Simulation summary

1. Be3Rh4Nb (space group P4/mmm): r²SCAN heat of formation -0.65 eV atom⁻¹
2. TaTiC (space group I41md), dilute solid solution of copper: r²SCAN solution enthalpy ΔH_sol of copper 2.47 eV, solution energy of Cu at the solubility limit 2.65 eV, change in supercell volume due to one Cu atom -3.9 Å3, ΔH_sol(saturation) − ΔH_sol(elemental reference) 0.18 eV
3. (001) SnNb2Ta surface (space group P4/nmm): r2SCAN+rVV10 γ_surf 0.80 J/m2
4. rock-salt MnO: r2SCAN+U mass per unit volume 5.38 g cm⁻³ [experiment: density 5.365 g/cm³ (manganosite, periclase group)]
5. (001) LiCs3Ge4O10 surface (space group P-421m): r²SCAN γ_surf 0.40 J/m2
6. Lu3Al5O12 (space group Ia-3d): HSE calculated minimum direct band gap 6.66 eV [experiment: band gap 7.0 eV (garnet)]
7. Zr12Li23N23 (space group R3): r²SCAN V/N 10.5 A^3/atom
8. Sr8Ti7O24 (space group P-1): r2SCAN+U heat of formation -3.25 eV atom⁻¹
9. Dy2O3 (space group R-3c): HSE (remark: 4f levels left out) calculated band gap E_g 5.81 eV [experiment: Dy2O3 (Ia-3): band gap 4.9 eV]
10. (110) Ir2Si surface (space group P4/nmm): r²SCAN (remark: perhaps lowered by a distortion) γ_surf 1.54 J/m2
11. AgRhS2 (space group P3m1): r2SCAN+rVV10 mass per unit volume 6.39 g cm⁻³, formation energy with respect to competing phases 48 meV atom⁻¹, E_coh 4.19 eV atom⁻¹
12. IrMnO4 (space group Cmmm): r²SCAN heat of formation -1.44 eV atom⁻¹
13. AgTi2N (space group P-3m1): a learned potential, on a structure that the potential relaxed and DFT didn't volume after relaxation with a machine-learning interatomic potential instead of DFT 13.45 A^3/atom, MLIP formation energy (MLIP-relaxed structure, no DFT relaxation) -0.943 eV atom⁻¹, energy relative to competing phases from a machine-learning potential, on a geometry optimized with the potential but not with DFT 58 meV atom⁻¹
14. (10-11) Zr6FeBr12 surface (space group R-3): r2SCAN+rVV10 VBM depth below vacuum 3.87 eV
15. (001) VO(HCO2)2 surface (space group P4212): r2SCAN+U+rVV10 γ_surf 0.22 J/m2
16. Mo3Co2Si3 (space group Pm): r²SCAN ΔE for the lowest-energy site swap of two unlike atoms -0.29 eV